W5MoTe12 in P-62m
functional: HSE
E_form: -0.17 eV/atom

Cs2NaInAs2 in Ibam
functional: r²SCAN+rVV10
E_form: -0.69 eV/atom

Au3BS3 in P-3m1
functional: r²SCAN+rVV10
E_form: -0.09 eV/atom

CuTa3O8 in Pmma
functional: r²SCANh
E_form: -2.72 eV/atom

MgSi8C8 in R-3m
functional: HSE
E_form: -0.23 eV/atom

TlAlO2 in Ima2
functional: r²SCAN+rVV10
E_form: -2.37 eV/atom

Mn2TaGa in Fm-3m
functional: r²SCAN
E_form: -0.15 eV/atom

Na2SnGeI3Br3 in R3
functional: r²SCAN+rVV10
E_form: -0.94 eV/atom

YPd5Zn2 in I4/mmm
functional: r²SCAN
E_form: -0.73 eV/atom

magnesium silicon nitride in P41212
functional: r²SCAN+rVV10
E_form: -1.39 eV/atom

ScZr2N3 in I4/mmm
functional: r²SCAN
E_form: -2.05 eV/atom

CaMgAl4C4 in P2/m
functional: r²SCAN
E_form: -0.26 eV/atom